DFT results

1. RhSCl (space group P2/m): r²SCAN+rVV10 formation enthalpy -0.54 eV per atom
2. hexagonal NaCu(CN)₂ (space group P6₃/mmc): r2SCAN formation enthalpy -0.06 eV per atom
3. orthorhombic CuBe₂BS₄ (space group Pmn2₁): r2SCAN formation enthalpy -0.83 eV per atom
4. bcc lead: r2SCAN formation enthalpy 0.04 eV per atom
5. monoclinic Y₂MnFeO₆ (space group P2₁/c): r²SCAN+U formation enthalpy -2.94 eV per atom
6. tetragonal CaBe₂GeSi (space group I4mm), NSP calculation: r2SCAN formation enthalpy -0.27 eV per atom
7. SrI2 (space group R-3): r²SCAN+rVV10 formation enthalpy -1.87 eV per atom; vs observed: SrI2 (Pbca): formation enthalpy -135.5 kcal/mol (298 K)
8. alpha-Ga₄GeO₈: r2SCAN formation enthalpy -2.02 eV per atom
9. orthorhombic CuSi₄P₃ (space group Pmm2): r2SCAN formation enthalpy -0.19 eV per atom
10. Mg4MnO5 (space group R-3m): r²SCAN+U formation enthalpy -2.82 eV per atom
11. full-Heusler Ru₂TiSn: r²SCANh formation enthalpy -0.78 eV per atom
12. monoclinic CsBa₂Br₅ (space group P2₁/c): HSEsol formation enthalpy -2.35 eV per atom
13. orthorhombic MgCoGa₂ (space group Pnma): r2SCAN formation enthalpy -0.22 eV per atom
14. monoclinic Sc₃Ti₃Al₂Ge₂ (space group P2₁/m): PBE formation enthalpy -0.57 eV per atom
15. tetragonal ordered Zr₀.₂Ti₀.₈N (space group I4/m): r2SCAN formation enthalpy -1.90 eV per atom
16. trigonal InSb (indium antimonide) (space group P3̄m1): r²SCAN+rVV10 formation enthalpy -0.15 eV per atom; vs observed: InSb (F-43m): formation enthalpy -0.161 eV/atom (298 K)
17. tetragonal MnNi₂CuH (space group P4/mmm): r2SCAN formation enthalpy -0.08 eV per atom
18. orthorhombic SrLu₂ThO₆ (space group Pmc2₁): r2SCAN formation enthalpy -3.74 eV per atom
19. CsCuCl3 (space group C2/c): r²SCAN+rVV10 formation enthalpy -1.48 eV per atom
20. BaCuHSe (space group P4/nmm): r²SCAN+rVV10 formation enthalpy -0.94 eV per atom
21. Mg2TiC2 (space group P-3m1): r2SCAN formation enthalpy -0.04 eV per atom
22. triclinic Si₂H₄O(OH)F (space group P1): r²SCAN+D4 formation enthalpy -1.21 eV per atom
23. RaMn2ThO6 (space group Pmc21): r2SCAN formation enthalpy -2.86 eV per atom
24. rhombohedral LuBS₃ (space group R3̄c), NSP calculation: r2SCAN formation enthalpy -1.34 eV per atom